{"compound": "Mg2PBr", "space_group": "Pna21", "method": "r²SCAN", "mass per unit volume [g/cm3]": 2.45, "formation energy ΔEcp relative to the most competing phases [meV/atom]": 165, "atomisation energy per atom [eV per atom]": 3.03}
{"compound": "tetragonal As₂LuSc", "space_group": "I4₁/amd, #141", "method": "r²SCAN", "ΔEf [eV per atom]": -1.6}
{"compound": "tetragonal O₆ReW", "space_group": "P4/mmm, #123", "method": "r²SCAN", "ΔEf [eV per atom]": -2.0}
{"compound": "orthorhombic ordered InAs₀.₆P₀.₄", "space_group": "Imm2, #44", "method": "r²SCAN", "bulk elastic modulus [GPa]": 62}
{"compound": "orthorhombic Cd₃Cs₂S₄", "space_group": "Ibam, #72", "system": "(143) surface plane", "method": "r2SCAN+rVV10", "specific surface energy [J m-2]": 0.4}
{"compound": "orthorhombic AgS₃Ta", "space_group": "Pnma, #62", "method": "r²SCAN", "mass per unit volume [g/cm3]": 5.55, "formation energy ΔEcp relative to the most competing phases [meV/atom]": 32, "atomisation energy per atom [eV per atom]": 4.72, "measured": "AgS3Ta (phase not stated): density 6.82 g/cm³ (orthorhombic, layered)"}
{"compound": "orthorhombic cobalt diboride (CoB₂)", "space_group": "Pmmn, #59", "method": "r²SCAN", "mass per unit volume [g/cm3]": 5.77, "formation energy ΔEcp relative to the most competing phases [meV/atom]": 144, "atomisation energy per atom [eV per atom]": 5.72, "total DOS at the Fermi energy [per eV per atom]": 0.29}
{"compound": "tetragonal BBa₃N₃", "space_group": "P4/mmm, #123", "system": "(110) surface plane", "method": "r²SCAN", "E_vac − E_VBM [eV]": 2.2}
{"compound": "rhombohedral B₂NiO₆Ti", "space_group": "R3̄, #148", "method": "r2SCANh", "net magnetization [μ_B/atom]": 0.0}
{"compound": "tetragonal As₄CdMgSn₂", "space_group": "I4̄, #82", "system": "neutral Cd vacancy, in the cadmium-rich limit", "method": "r²SCAN", "E_f [eV]": 2.7}
{"compound": "ThSbF", "space_group": "I41md", "method": "r2SCAN+rVV10", "modulus of rigidity [GPa]": 53, "elastic modulus [GPa]": 136}
{"compound": "monoclinic BeGe₂N₄₀Si₂₈", "space_group": "Pm, #6", "method": "r²SCAN", "atomic volume [Å³/atom]": 10}
{"compound": "monoclinic GaInTe₃", "space_group": "Cm, #8", "method": "r²SCAN", "ΔEf [eV per atom]": -0.4}
{"compound": "triclinic Al₇AuO₄₈W₁₂", "space_group": "P1, #1", "method": "HSE", "calculated smallest valence-to-conduction band separation at the same k-point [eV]": 3.04, "calculated Eg (with SOC) [eV]": 3.06}
{"compound": "Ca2Pt8P", "space_group": "Amm2", "method": "r²SCAN", "ΔEf [eV per atom]": -0.8}
{"compound": "triclinic As₁₅Cd₇MoSe", "space_group": "P1, #1", "system": "(100) surface plane", "method": "r2SCAN+rVV10", "specific surface energy [J m-2]": 0.5}